Simulation summary

Task: estimate the HSE06 hybrid DFT result for Ca on Ga's site next to Fe on Ga's site in wurtzite GaN [P63mc] (charge +1, spin 5/2, about Cs symmetry, nucleus: N with 3 Ga at 1.97 Å and 1 Ca at 2.31 Å, 5.3 Å from the atom with the most spin) (remark: the ground state is unsure).
Answer: isotropic part of the nitrogen-14 hyperfine tensor 5.31 MHz, ¹⁴N dipolar HFCC A_dip (A∥ = A_iso + 2A_dip) 7.06 MHz, e²Qq/h (¹⁴N) 3.97 MHz, quadrupole asymmetry parameter 0.02, Voronoi spin population of the atom 0.746 electrons and l = 0 projected spin population in the atom's PAW sphere 0.019 electrons

Task: estimate the HSE06 hybrid DFT result for Li on Al's site next to interstitial H in wurtzite AlN [P63mc] (charge 0, spin 1/2, about Cs symmetry, nucleus: N with 3 Al at 1.89 to 1.93 Å and 1 Li at 2.10 Å, with the most spin).
Answer: isotropic part of the nitrogen-14 hyperfine tensor 19.6 MHz, ¹⁴N dipolar HFCC A_dip (A∥ = A_iso + 2A_dip) 35.2 MHz, e²Qq/h (¹⁴N) 5.63 MHz, quadrupole asymmetry parameter 0.05, Voronoi spin population of the atom 0.752 electrons and l = 0 projected spin population in the atom's PAW sphere 0.017 electrons

Task: estimate the HSE06 hybrid DFT result for the (Hf_Si + C_Si) complex in beta-Si3N4 [P63/m] (charge +1, spin 1/2, about C1 symmetry, nucleus: N with 2 Si at 1.70 to 1.71 Å and 1 Hf at 1.99 Å, 2.67 Å from the atom with the most spin).
Answer: isotropic part of the nitrogen-14 hyperfine tensor 10.4 MHz, ¹⁴N dipolar HFCC A_dip (A∥ = A_iso + 2A_dip) 6.46 MHz, Voronoi spin population of the atom 0.115 electrons, l = 0 projected spin population in the atom's PAW sphere 0.005 electrons and atomic p spin population ρp (PAW sphere) 0.083 electrons

Q: What does HSE06 hybrid DFT give for the (N_B + Al_B) complex in h-BN (at the measured lattice, charge +1, spin 1/2, about C1 symmetry, nucleus: N with 1 N at 1.38 Å and 2 B at 1.46 to 1.48 Å, 1.38 Å from the atom with the most spin)?
A: The isotropic part of the nitrogen-14 hyperfine tensor is 2.21 MHz, the ¹⁴N dipolar HFCC A_dip (A∥ = A_iso + 2A_dip) is 6.02 MHz, the e²Qq/h (¹⁴N) is 5.22 MHz, the quadrupole asymmetry parameter is 0.26, the Voronoi spin population of the atom is 0.096 electrons and the l = 0 projected spin population in the atom's PAW sphere is 0.002 electrons.

Task: estimate the HSE06 hybrid DFT result for N on O's site next to Sr on Hf's site in HfZrO4 [Pc] (polar orthorhombic phase, Hf and Zr in alternate (001) planes, charge +2, spin 1/2, on the O site with 2 Hf and 1 Zr at a mean 2.11 Å, about C1 symmetry, nucleus: N with 2 O at 1.32 to 1.35 Å, 1 Zr at 2.23 Å, 1 Sr at 2.53 Å and 1 Hf at 2.65 Å, part of the defect and with the most spin).
Answer: isotropic part of the nitrogen-14 hyperfine tensor 35.5 MHz, ¹⁴N dipolar HFCC A_dip (A∥ = A_iso + 2A_dip) 35.3 MHz, e²Qq/h (¹⁴N) 4.82 MHz, quadrupole asymmetry parameter 0.30, Voronoi spin population of the atom 0.571 electrons and l = 0 projected spin population in the atom's PAW sphere 0.019 electrons

Task: estimate the r2SCAN on HSE06 geometries result for the (O_N + Al_Si) complex in sinoite (Si2N2O) (charge -1, spin 1/2, about C1 symmetry, nucleus: N with 3 Si at 1.72 to 1.75 Å, 1.75 Å from the atom with the most spin) (remark: this charge is never the stable one; in a test radical the isotropic part was over 25% off the all-electron value).
Answer: isotropic part of the nitrogen-14 hyperfine tensor 28.9 MHz and ¹⁴N dipolar HFCC A_dip (A∥ = A_iso + 2A_dip) 2.91 MHz

Q: What does PBEsol on HSE06 geometries give for Ga on Ge's site next to N on Ge's site in diamond-cubic Ge [Fd-3m] (at the measured lattice, charge -1, spin 1/2, about C3v symmetry, nucleus: N with 3 Ge at 2.08 Å and 1 Ga at 2.14 Å, part of the defect, 2.08 Å from the atom with the most spin) (remark: the cell is far too small for this state; sensitive to the k-mesh)?
A: The isotropic part of the nitrogen-14 hyperfine tensor is 93.7 MHz, the ¹⁴N dipolar HFCC A_dip (A∥ = A_iso + 2A_dip) is 0.61 MHz, the e²Qq/h (¹⁴N) is -1.04 MHz and the Voronoi spin population of the atom is 0.052 electrons.

Task: estimate the DD-PBE0 on HSE06 geometries result for the (V_Y + N_O) complex in cubic Y2O3 (charge +1, spin 1/2, on the Y site with 6 O at a mean 2.28 Å, about C1 symmetry, nucleus: N with 2 O at 1.36 Å and 2 Y at 2.87 to 2.94 Å, part of the defect and with the most spin).
Answer: isotropic part of the nitrogen-14 hyperfine tensor 44.2 MHz, ¹⁴N dipolar HFCC A_dip (A∥ = A_iso + 2A_dip) 39.5 MHz, e²Qq/h (¹⁴N) 5.00 MHz and Voronoi spin population of the atom 0.655 electrons